Simulation summary

MgCaK₃SbO₆ [C2, no. 5] / r2SCAN meta-GGA / formation energy per atom: -2.18 eV atom⁻¹
Zr-Pt-Pb compound Zr₂Pt₂Pb [P4₂/mnm, no. 136], spin-restricted / r2SCAN meta-GGA / formation energy per atom: -0.94 eV atom⁻¹
Ti5VGa2 [P-4m2] / DFT (PBEsol) / formation energy per atom: -0.30 eV atom⁻¹
K₂S₂O₅ [P2₁/m, no. 11] / r2SCAN+rVV10 / formation energy per atom: -1.73 eV atom⁻¹; vs observed: formation enthalpy -370.2 kcal/mol, or -1.784 eV/atom